First-principles data

orthorhombic ZrSi2 [Cmcm], substrate-free layer, 1.83 nm thick, parallel to the (001) plane, number of atomic layers: 10, T: 300 K, transport axis: [1-10]
functional: PBEsol + non-self-consistent spin-orbit coupling on rescaled r²SCAN geometries
remark: not checked against measurements
conductance per unit width in the ballistic limit: 4.27 G₀/nm
Sharvin conductance per unit cross section G_Sh/A: 0.182 ×10¹⁵ S/m²
ballistic conductance per unit area relative to bulk: 0.755
σ/σ_bulk (same constant τ): 0.423

monoclinic ZrO2, Ti_{Zr} defect, spin magnetic moments of 1 and 2 μB in charge states -1 and -2, respectively
functional: DFT-r2SCAN
remark: one charge would lose its carrier to a band; such values missed their lab check
reorganization energy in charge state -1, from the optimized geometry of charge state -2: 0.58 eV
S_HR in charge state -1, from the geometry of charge state -2: 9.1
ħΩ (charge -1, -1/-2 configuration coordinate): 51 meV
ħΩ (charge -2, -1/-2 configuration coordinate): 40 meV

a shorted capacitor of polar (Pca21) Hf0.5Zr0.5O2 (001) between Ti-ended TiB2(0001) electrodes, 8 cation planes thick, ordered alloy, AlB2-type TiB2 strained to fit the film, abrupt single-domain model, polarization counted from cubic fluorite, polarized from bottom to top, with one O moved from the film's outermost layer into the electrode at the bottom interface, one per 79 Å², neutral cell
functional: LDA on r²SCAN+rVV10 geometries
remark: the same calculation in r2SCAN+rVV10 missed its lab check; includes a change in the film far from the defect
energy to transfer that O atom into the electrode: 7.09 eV

reconstructed clean m-HfO2(001) surface, subsequently with O exchanged for 2 F (0.9 per nm²), recoil ejection of F from the surface, individual trajectory of fluorine recoiling perpendicularly outward from the very top of the slab, initial kinetic energy 8.717 eV, 2 F–Hf bonds to the surface, 0 K, 1.06 nm² cell
functional: r²SCAN molecular dynamics
remark: the fragment may still share charge with the slab where its flight was stopped
magnetisation integrated within the F's atomic spheres at t = 55.91 fs: 0.37 μB